Simulation summary

| crystal | system | theory | remark | energy relative to the polar form [meV per 8-atom cell] |
|---|---|---|---|---|
| single layer of NbOI2-type NbOCl2 | unpolarized state clamped to the polar lattice, +4% equibiaxial strain | r2SCAN | not checked against measurements | 411.19 |
| an NbOI2-type monolayer of NbOBr2 | at +1% biaxial strain, in a form with no polar shift, on the polar form's lattice | PBEsol | not checked against measurements | 58.72 |